Calculated properties

According to r2SCAN shifted to the HSE06 gap, InLi₂AsS₄ (#74) has a n(0) of 2.98, an optical dielectric constant of 8.86, a refractive index at 589 nm of 3.35, an optical birefringence (λ → ∞) of 0.136, a Δn(589 nm) of 0.235 and an E_onset (direct absorption, α = 1/μm) of 2.66 eV. According to r²SCAN, BiAuPd (#63) has a calculated Eg (with SOC) of 0.00 eV. According to r²SCAN, AuFeY₂ (#123) has an yttrium 4d density of states at the Fermi energy per eV per yttrium atom of 0.61, an iron 3d density of states at the Fermi energy per eV per iron atom of 1.26 and a gold 5d density of states at the Fermi energy per eV per gold atom of 0.054. According to r²SCAN, AlRu₆Nb₅ (#71) has a L* value of 81, a redness (a*) of -1, a b* of 1 and a chroma in the CIE L*a*b* colour space of 1. At the r2SCAN shifted to the HSE06 gap level, MgLiNaSi (#216) shows a n(0) of 3.69, an optical dielectric constant of 13.6, a refractive index at 589 nm of 5.46, an E_onset (direct absorption, α = 1/μm) of 1.88 eV, a calculated energy difference ΔE (absorption onset minus band gap) of 1.47 eV and an E_onset (direct absorption, α = 10/μm) of 2.10 eV. According to r2SCAN+rVV10, InYBr₄ (#12) has a hole DOS mass mdh of 2.3 m0, an effective density of states in the valence band at 300 K of 9e+19 cm^-3 and an energy separation ΔE to the next valence band of 1.12 eV. According to r2SCAN+U shifted to the HSE06 gap, SrCrCmZrO₆ (#160) has an ordinary refractive index at 589 nm of 2.08 and a nc(589 nm) of 2.10. According to r²SCAN, Ga₂RhCo (#225) has a Ga 4p orbital occupancy per atom of 2.2 and a band center ε_4p − EF of occupied Ga states of -4.56 eV.